manganese chloride MnCl4 in P2/c, no. 13, neutral Cl monovacancy (VCl) (1-fold site), 30-atom supercell, Cl-rich conditions | MACE-MPA-0 (machine-learned potential) (remark: doubtful: it includes the strain energy of another functional's geometry) | defect formation energy 0.3 eV